Gd2B3C2 (Cmmm) by r2SCAN+SOC → magnetic moment per atom 2.04 μB/atom
CdTe (cadmium telluride) (Pmmn), (100) slab, 11.5 Å slab by HSEsol+SOC → theoretical energy gap 1.88 eV; vs lab value: bulk CdTe (phase not stated): band gap 1.44 eV (300 K, direct; zincblende and wurtzite not distinguished)
Cu$_7$Ge (Fm-3m) by r2SCAN+SOC (remark: doubtful) → electronic density of states near the Fermi level (within about 0.4 eV) 0.292 states/eV per atom
BaCa$_2$Au$_2$ (Cmc2$_1$) by r²SCAN → mean atomic volume 31.7 Å³/atom
(010) NiV$_2$Se$_4$ surface (C2/m), 8.3 Å slab by HSE06 (remark: doubtful: it includes the strain energy of another functional's geometry) → surface energy σ 0.60 J/m²
(100) Hf$_2$PtGa$_2$ surface (C2/m), 9.0 Å slab by SG4 (remark: doubtful: it includes the strain energy of another functional's geometry) → surface energy σ 2.10 J/m²
(110) AuAg$_5$ surface (P4/mmm), 8.2 Å slab by HSE06 → theoretical energy gap 0.00 eV
Ga$_2$Al$_3$P$_4$Sb (Imm2), S incorporated on the P sublattice (SP) (site 3 of 4), on 1 of 12 sublattice sites by r²SCAN → substitutional energy 0.53 eV
V$_2$SiO$_5$ (I4$_1$/amd), Al incorporated on the Si sublattice (Al$_\text{Si}$), on 1 of 4 sublattice sites by PBEsol (remark: doubtful: the moment doesn't fit the electron count, so bands are partly filled on this k-mesh) → electronic density of states near the Fermi level (within about 0.4 eV) 0.570 states/eV per atom, spin polarization P close to the Fermi level 76.62 %, M$_{tot}$ per cell 13.17 Bohr magnetons, highest spin moment of any atom 1.351 Bohr magnetons
(110) Sc$_2$Zr$_2$Ag surface (I4/mmm), 6.7 Å slab by r²SCAN → surface energy σ 1.31 J/m²
Fe$_3$GaAl (R-3m) by r²SCAN → electronic density of states near the Fermi level (within about 0.2 eV) 0.472 states/eV per atom, spin polarization P close to the Fermi level -23.93 %, highest spin moment of any atom 2.377 Bohr magnetons
(10-10) MAX-phase Ti$_2$AlN surface, 12.8 Å slab by r²SCAN → theoretical energy gap 0.00 eV; vs lab value: bulk Ti2AlN (MAX phase, P63/mmc): band gap 0 eV (a metal, no gap)